Computed values

Crystal & Symmetry & measured & Theory & Result \\
\hline
hexagonal Gd3CuSiS7 & P63, hexagonal & a = 9.93 Å (hexagonal) & PBE+U & unit-cell edge length a 10.02 angstrom; unit-cell edge length c 5.734 angstrom \\
hexagonal TiGe & P63/mmc, hexagonal & - & DFT-r2SCAN & average DOS within approximately ±0.2 eV of the Fermi level 0.286 states/eV per atom \\